optB88-vdW//rev-vdW-DF2 run on CH3CHNH(ads) → CH3CNH(ads) + H(ads) on the Rh(111) surface (remark: not checked against measurements) finished: energy change of the surface reaction, each species adsorbed on its own = -0.28 eV